Simulation summary

A Zn atom (bonded to 4 O; 3.74 Å from the defect) at an O vacancy holding one H (charge +1; as H on metal; the missing O was bonded to 1 In, 1 Ga and 1 Zn; nearest metals In at 2.1 Å, Zn at 2.4 Å, Ga at 3.3 Å, In at 3.5 Å and Zn at 3.7 Å) in low-density a-InGaZnO4 model with ρ = 5.24 g·cm⁻³ was studied in r2SCAN meta-GGA (remark: not checked against measurements; a learned potential made the glass; includes a lasting rearrangement of the glass; without the cell's charged background, about 0.2 eV higher per unit of positive charge; with the core hole its sign may differ), where its ΔEB(Zn 1s, initial state) with respect to the pristine-film Zn average equals 0.09 eV and its Zn 1s binding energy shift without final-state effects, relative to the same atom in the absence of the defect equals -0.31 eV.